DFT results

Crystal & System & Method & Remark & Trap energy E$_T$ − E$_v$ in GaN band-edge reference, vertical transition -2 → -3 [eV] & E(q = -3, geometry of q = -2) − E(q = -3, relaxed geometry) [eV] & Trap energy E$_T$ − E$_v$ in GaN band-edge reference, vertical transition -3 → -2 [eV] & E(q = -2, geometry of q = -3) − E(q = -2, relaxed geometry) [eV] & ΔQ = (Σ m$_i$ ΔR_i²)^½ between charge states -2 and -3 [amu^½ Å] \\
\hline
Ga vacancy near the pseudomorphic Al$_{0.25}$Ga$_{0.75}$N/GaN(0001) interface & 4.2 Å deep on the Al$_{0.25}$Ga$_{0.75}$N side of interface 1 with Ga-polar (0001) GaN, 4 N neighbours & HSE06 hybrid DFT & one site in one model; this method missed its lab check & 2.90 & 0.72 & 1.61 & 0.57 & 1.6 \\